crystal & symmetry & system & theory & remark & result & experiment \\
\hline
karrooite (MgTi$_2$O$_5$) & Cmcm & - & r2SCAN+rVV10 & - & compression modulus 181 GPa & bulk modulus 158 GPa (karrooite, pseudobrookite type, disordered cations, isothermal, K' fixed at 4, high-pressure X-ray diffraction) \\
Sr$_2$La$_2$O$_5$ & Cmcm & - & r²SCAN & - & cell volume per atom 17 Å3/atom & - \\
thallium molybdenum purple bronze (TlMo$_6$O$_{17}$) & - & - & G0W0 from r2SCAN & - & G0W0 band narrowing at the Fermi level (r2SCAN starting point) -13 %; G0W0 occupied bandwidth (r2SCAN starting point) 0.95 eV; quasiparticle residue Z$_F$ at the Fermi surface in G₀W₀ starting from r2SCAN 0.641 & - \\
RuAsTe & P2$_1$/c & - & ensemble Monte Carlo (on r2SCAN's valleys corrected by HSE06) & - & relative decrease in electron velocity between the peak-velocity field and twice that field 13 %; peak drift velocity v$_p$ of electrons 0.66 10⁷ cm/s; electric field to reach 90% of the maximum electron drift velocity 48 kV/cm; MC-simulated electron mobility μ$_n$ along the applied field 190 cm2/V·s; average energy per electron in an electric field of 100 kV/cm 0.159 eV; mean electron velocity over the first 50 nm of travel (E = 100 kV/cm) 0.75 10⁷ cm/s & - \\
KAlTiO$_4$(11$\bar{2}$0) slab & P31c & - & r²SCAN & - & surface energy per unit area 1.1 J/m² & - \\
CaIn$_2$O$_4$ & P2$_1$/c & - & r2SCANh & - & net spin moment 0.0 μB/atom & - \\
Sr$_2$InTaO$_6$(001) slab & I4/m & - & r²SCAN & - & surface energy per unit area 1.3 J/m² & - \\
SrNi$_4$O$_8$ & R$\bar{3}$m & - & r2SCANh & - & band gap calculated with the r2SCANh hybrid functional 1.20 eV; difference between the direct and fundamental band gaps (r2SCANh) 0.01 eV & - \\
Mg$_2$AsN$_3$ & Cmc2$_1$ & - & r²SCAN & - & phononic thermal conductivity κ$_{ph}$ parallel to the crystallographic a axis at 300 K from the BTE at the r2SCAN level 39.56 W/mK; κ$_{lat}$,b (300 K, BTE, r2SCAN) 41.15 W/mK; lattice thermal conductivity κ$_L$ in the c direction at 300 K from the phonon BTE with the r2SCAN functional 49.07 W/mK; phonon mean free path at 50% cumulative lattice thermal conductivity at 300 K (BTE, r2SCAN) 137.0 nm; lattice contribution to the thermal conductivity at 300 K (directional average, single isotope per element, r2SCAN + BTE) 44.48 W/mK; four-phonon contribution to the total scattering rate of heat-carrying phonons at 300 K (BTE, r2SCAN) 2.3 % & - \\
Cu2HgSnSe3S & Cm & - & HSE & - & cell volume per atom 24 Å3/atom & - \\
Ba$_3$Al$_3$N$_5$ & P$\bar{1}$ & - & r²SCAN & - & electronic contribution to the dielectric constant 5.68; min. optical phonon freq. (Γ point) 59 cm^-1; ω$_{max}$(Γ) with LO–TO splitting 766 cm^-1; average frequency of the IR-active modes 121 cm^-1 & - \\
TaRh$_2$ & Pnma & no spin & r²SCAN & - & calculated density 14.17 g/cc; cohesive energy E$_c$ 6.90 eV atom⁻¹; density of states at the Fermi energy 0.424 per eV per atom & - \\
ecandrewsite (ZnTiO$_3$) & - & - & r2SCAN+U+rVV10 & - & maximum directional κ$_L$ at 300 K from the r2SCAN+U phonon Boltzmann transport equation 7.45 W/mK & - \\
alpha-Cu$_3$V$_2$O$_8$ & P$\bar{1}$ & - & Boltzmann equation in r2SCAN+U & without scattering by spins & κ$_L$,max/κ$_L$,min at 300 K from the r²SCAN+U phonon BTE 2.83; κ$_{lat}$ along the lowest-conductivity axis (T = 300 K, BTE, r²SCAN+U) 1.48 W/mK; orientation-averaged phonon thermal conductivity at T = 300 K from r²SCAN+U Boltzmann transport calculations 2.90 W/mK; orientationally averaged lattice contribution to the thermal conductivity for a crystallite size of 20 nm at 300 K (DFT+U, r2SCAN functional) 1.91 W/mK & - \\
CaLa2Sb2 & I4/mmm & (114) surface & r2SCAN+rVV10 & - & surface energy per unit area 0.7 J/m² & - \\
YRuB$_2$ & Pnma & - & r²SCAN & - & minimum over directions of the r2SCAN phonon-limited resistivity ρ at 300 K 194.80 micro-ohm cm; resistivity anisotropy ρ$_{max}$/ρ$_{min}$ (r2SCAN) 1.19; Ziman resistivity ρ$_e$-ph at T = 77 K (r²SCAN) 25.05 micro-ohm cm; r2SCAN phonon-limited TCR at 300 K 0.414 % per K; electron transport lifetime τ$_{tr}$ at 300 K (Drude model, r2SCAN) 5.2 fs; ħω_p (r²SCAN) 2.09 eV & - \\